Computed values

r²SCAN predicts that tetragonal BaZnAsH (P4/nmm, tetragonal) has a density ρ of 5.43 g/cm³, a decomposition energy ΔE_d (compound minus competing phases) of 81 meV/atom and a cohesive energy of 2.97 eV per atom.
r²SCAN predicts that orthorhombic CsLi(N3)(OH) (Pnma, orthorhombic) has a density ρ of 2.93 g/cm³ and a cohesive energy of 3.87 eV per atom.
r²SCAN predicts that rhombohedral ZnHfF6 (R-3, rhombohedral) has a density ρ of 5.12 g/cm³, a decomposition energy ΔE_d (compound minus competing phases) of 10 meV/atom and a cohesive energy of 5.15 eV per atom.
r²SCAN gives orthorhombic Be2VN3 (Cmc2_1, orthorhombic) a density ρ of 3.55 g/cm³, a decomposition energy ΔE_d (compound minus competing phases) of 44 meV/atom and a cohesive energy of 5.53 eV per atom.
r²SCAN+rVV10 predicts that triclinic TlGe2SbSe6 (P1, triclinic) has a density ρ of 5.54 g/cm³, a decomposition energy ΔE_d (compound minus competing phases) of 31 meV/atom and a cohesive energy of 3.26 eV per atom.
r²SCAN gives T′-La2PdO4 (I4/mmm) a density ρ of 7.16 g/cm³, a decomposition energy ΔE_d (compound minus competing phases) of 43 meV/atom and a cohesive energy of 6.15 eV per atom. As measured, La2PdO4 (I4/mmm) has a density of 7.177 g/cm³ (powder, X-ray).
r²SCAN+rVV10 gives trigonal magnesium dibromide (P-3m1, trigonal) a density ρ of 3.85 g/cm³, a decomposition energy ΔE_d (compound minus competing phases) of -929 meV/atom and a cohesive energy of 3.30 eV per atom. Experimentally, it has a density of 3.72 g/cm³ (trigonal) and a cohesive energy of 214 kcal/mol (298 K).
r²SCAN+rVV10 predicts that hexagonal La2ThBe3Si3 (P6_3/mmc, hexagonal) has a density ρ of 5.76 g/cm³, a decomposition energy ΔE_d (compound minus competing phases) of 2 meV/atom, a cohesive energy of 5.19 eV per atom and a Fermi-level density of states of 0.48 per eV per atom.
r²SCAN gives CaLaB2N2 (Amm2) a density ρ of 4.66 g/cm³, a decomposition energy ΔE_d (compound minus competing phases) of 119 meV/atom, a cohesive energy of 5.75 eV per atom and a Fermi-level density of states of 0.24 per eV per atom.
r²SCAN predicts that Lu2RhIr (P4/mmm) has a density ρ of 14.45 g/cm³, a cohesive energy of 6.33 eV per atom and a Fermi-level density of states of 0.372 per eV per atom.
r²SCAN predicts that monoclinic BaWO2F4 (Cm, monoclinic) has a density ρ of 5.96 g/cm³, a decomposition energy ΔE_d (compound minus competing phases) of 9 meV/atom and a cohesive energy of 5.65 eV per atom.
r²SCAN gives hexagonal ScCuSi (P-62m, hexagonal) a density ρ of 4.90 g/cm³, a decomposition energy ΔE_d (compound minus competing phases) of -46 meV/atom, a cohesive energy of 4.89 eV per atom and a Fermi-level density of states of 0.16 per eV per atom. In experiments on it, the density is 4.85 g/cm³ (Fe2P type, X-ray density, X-ray powder diffraction).
r²SCAN predicts that tetragonal Mg6PdPt (P4/mmm, tetragonal) has a density ρ of 5.26 g/cm³, a decomposition energy ΔE_d (compound minus competing phases) of 73 meV/atom, a cohesive energy of 2.95 eV per atom and a Fermi-level density of states of 0.32 per eV per atom.
r²SCAN gives orthorhombic YPtGa (Pnma, orthorhombic) a density ρ of 10.07 g/cm³, a decomposition energy ΔE_d (compound minus competing phases) of -76 meV/atom, a cohesive energy of 5.42 eV per atom and a Fermi-level density of states of 0.52 per eV per atom.
r²SCAN predicts that orthorhombic YThP2 (Pmmn, orthorhombic) has a density ρ of 6.58 g/cm³, a cohesive energy of 6.02 eV per atom and a Fermi-level density of states of 0.339 per eV per atom.
r²SCAN gives BaTb2MgO5 (Immm) a density ρ of 7.44 g/cm³ and a decomposition energy ΔE_d (compound minus competing phases) of 8 meV/atom.
r²SCAN gives Ca3Al2Ge4O14 (P321) a density ρ of 4.17 g/cm³, a decomposition energy ΔE_d (compound minus competing phases) of 65 meV/atom and a cohesive energy of 5.58 eV per atom.
PBEsol gives monoclinic CsHgSiTe3 (C2/m, monoclinic) a density ρ of 5.69 g/cm³.
r²SCAN gives tetragonal strontium tin oxide (I4/mcm, tetragonal) a density ρ of 6.38 g/cm³, a decomposition energy ΔE_d (compound minus competing phases) of 7 meV/atom and a cohesive energy of 5.19 eV per atom. When SrSnO3 (perovskite, Pnma) is measured, the density is 6.434 g/cm³ (from unit-cell volume).
r²SCAN gives hexagonal Pd6Si2P (P-62m, hexagonal) a density ρ of 9.48 g/cm³, a decomposition energy ΔE_d (compound minus competing phases) of 22 meV/atom, a cohesive energy of 4.76 eV per atom and a Fermi-level density of states of 0.16 per eV per atom.
r²SCAN+rVV10 gives ZrSnO3 (R3m) a density ρ of 5.90 g/cm³ and a cohesive energy of 6.28 eV per atom.
PBE gives hexagonal LiMgRh3Zn (P-6, hexagonal) a density ρ of 7.89 g/cm³, a decomposition energy ΔE_d (compound minus competing phases) of 42 meV/atom, a cohesive energy of 3.86 eV per atom and a Fermi-level density of states of 0.48 per eV per atom.
r²SCAN gives monoclinic KIn2P2 (P2/m, monoclinic) a density ρ of 3.86 g/cm³, a decomposition energy ΔE_d (compound minus competing phases) of 86 meV/atom and a cohesive energy of 2.87 eV per atom.
r²SCAN predicts that hexagonal dysprosium orthoaluminate (P6_3/mmc, hexagonal) has a density ρ of 6.71 g/cm³ and a decomposition energy ΔE_d (compound minus competing phases) of 123 meV/atom. As measured, DyAlO3 (perovskite, Pnma) has a density of 7.702 g/cm³ (from unit-cell volume).